Simulation summary

When a thin (001)-oriented layer of Cr$_2$TeO$_6$ (~9 Å thick, outermost O replaced by Se) is calculated with rMGGAC (remark: doubtful), the electronic DOS in a window of about ±0.2 eV centered on the Fermi energy is 0.298 states/eV per atom, the spin polarisation near the Fermi level is 9.32 % and the largest on-site spin moment is 2.876 μB.
When the (11-20) surface of GdTlSe2 (R-3m) (8.3 Å film) is calculated with DFT (r2SCAN), the CBM depth below vacuum is 2.9 eV.